Computed values

With HSE06-D3(BJ)//r2SCAN+rVV10, we obtain for the etch step (*Ge)2(*GeH)GeH + HF(g) + H2O(g) → (*Ge)2GeHF + *GeH2 + H2O(g) (HF breaking the Ge-Ge dimer bond, with H2O as the proton's relay) on Ge(100)-(2×1), with one H on each dimer atom (1.28 nm² cell) (remark: not checked against measurements) a coadsorption energy E_coads of both reactant molecules (negative = bound) of -0.73 eV.
With rev-vdW-DF2//r2SCAN+rVV10, we obtain for the reaction O-H* + SiMe3(NHSiMe3) + H2O → O-SiMe3* + SiMe3(NH2) + H2O (first ligand exchange) on (101) face of α-cristobalite (SiO2) bearing 4.9 single silanols (≡Si–OH) per square nanometre (A_cell = 1.63 nm²) (remark: not checked against measurements) a coadsorption energy of the two molecules before reaction (negative when bound) of -1.49 eV, a final-state energy with the by-product desorbed, referenced to the isolated reactants of -0.71 eV, a ΔE_rxn (separated reactants → separated products, best site found) of -0.78 eV, a net energy change for adsorption plus surface reaction, starting from separated reactants and excluding product desorption of -2.22 eV and a product desorption energy, both gaseous products of 1.50 eV.
Calculations on the etch step (*Ge)(*Si)(*SiH)GeF + HF(g) + H2O(g) → (*Si)(*SiH)GeF2 + *GeH + H2O(g) (HF breaking the Ge-Ge back bond, with H2O as the proton's relay) on (100)-oriented Si0.5Ge0.5 with a 2×1 surface whose dimer atoms each carry one H (Ge site, starting neighbours F 1.77 Å, Si 2.40 Å, Si 2.47 Å, Ge 2.44 Å, the 2.44 Å bond breaks, 1.22 nm² surface cell) with HSE06-D3(BJ)//r2SCAN+rVV10 (remark: not checked against measurements; one random arrangement of the alloy) yield a coadsorption energy E_coads of both reactant molecules (negative = bound) of -0.96 eV, a ΣE(isolated products) − ΣE(isolated reactants) of 0.31 eV, an energy of reaction from infinitely separated reactants to surface-bound products prior to desorption of -0.02 eV and an energy required to desorb the volatile reaction product of 0.34 eV.
Calculations on the etch step *Zn + *OH + HF(g) + HF(g) → *Zn-F + HF(g) + H2O(g) (HF turning OH into H2O, with a second HF as the proton's relay) on hydroxylated wurtzite ZnO(10-10), with 3.0 terminal OH, 3.0 bridging OH and 3.0 H2O per nm² (A_cell = 1.34 nm²) with r2SCAN+rVV10 (remark: not checked against measurements) yield a coadsorption energy E_coads of both reactant molecules (negative = bound) of -1.19 eV, a ΣE(isolated products) − ΣE(isolated reactants) of -0.34 eV, an energy of reaction from infinitely separated reactants to surface-bound products prior to desorption of -1.71 eV and a ΔE_des for removal of both gas-phase products of 1.38 eV.
With HSE06-D3(BJ)//r2SCAN+rVV10, we obtain for the etch step (*N)2(*NH)Si(OH) + HF(g) + H2O(g) → (*N)(*NH)SiF(OH) + *NH + H2O(g) (HF breaking the Si-N back bond (to *N), with H2O as the proton's relay) on β-Si3N4(0001) with 6.0 OH and 6.0 NH per nm² (1.50 nm² cell) (remark: not checked against measurements; the surface is metastable, as it has a lower form) a coadsorption energy E_coads of both reactant molecules (negative = bound) of -1.17 eV, a ΣE(isolated products) − ΣE(isolated reactants) of 0.06 eV, a reaction energy ΔE at the most favourable site found (isolated reactants to isolated products) of -0.16 eV and an energy of reaction from infinitely separated reactants to surface-bound products prior to desorption of -0.44 eV.
With ωB97M-V//r2SCAN+rVV10, we obtain for the etch step *Y + *OH + HF(g) + H2O(g) → *Y-F + H2O(g) + H2O(g) (HF turning OH into H2O, with H2O as the proton's relay) on hydroxylated bixbyite Y2O3(111), with 3.1 bridging OH per nm² (1.94 nm² slab cell) (remark: not checked against measurements) a coadsorption energy of the two molecules before reaction (negative = bound) of -1.34 eV, an energy change of reaction, separated reactants to products after desorption of -0.60 eV, an energy change from the separated reactants to the products as adsorbed, desorption not included of -2.36 eV and an energy to desorb both gaseous products of 1.75 eV.
Calculations on the etch step *AlF2 + *O + HF(g) + HF(g) → *AlF2-F + *O-H + HF(g) (HF splitting its H-F bond over AlF2 and O, with a second HF as the proton's relay) on fluorinated α-Al2O3(0001) slab with a terminal F density of 5.1 nm⁻² and a bridging F density of 5.1 nm⁻² (A_cell = 1.37 nm²) with rev-vdW-DF2//r2SCAN+rVV10 (remark: not checked against measurements) yield a coadsorption energy E_coads of both reactant molecules (negative = bound) of -1.41 eV and a reaction energy ΔE at the most favourable site found (isolated reactants to isolated products) of -0.64 eV.
Calculations on the etch step (*N)(*O)2Si(NH2) + HF(g) + NH3(g) → (*N)(*O)2SiF + NH3(g) + NH3(g) (HF replacing NH2, with NH3 as the proton's relay) on amorphous Si2N2O surface with 1.7 NH2/nm², 3.4 OH/nm² and 3.4 NH/nm² (Si site with initial bond lengths Si-O 1.63, 1.64 Å and Si-N 1.71, 1.72 Å, breaking the 1.71 Å bond, 1.18 nm² cell) with HSE06-D3(BJ)//r2SCAN+rVV10 (remark: not checked against measurements; a proton is already shared or passed in the adsorbed state; one patch of a glass that a learned potential made; one site of one small amorphous model; other bonds change too; the surface is metastable, as it has a lower form) yield a coadsorption energy E_coads of both reactant molecules (negative = bound) of -1.60 eV.
Calculations on the etch step (*Si)2(*SiI)SiI + H2O(g) + H2O(g) → (*Si)2(*SiI)Si(OH) + HI(g) + H2O(g) (H2O replacing I, with a second H2O as the proton's relay) on Si(100)-(2×1), with one I on each dimer atom (1.18 nm² cell) with HSE06-D3(BJ)//r2SCAN+rVV10 with a ωB97M-V cluster correction (remark: not checked against measurements; includes the strain of a crowded layer) yield a coadsorption energy E_coads of both reactant molecules (negative = bound) of -0.56 eV and a ΣE(isolated products) − ΣE(isolated reactants) of 0.10 eV.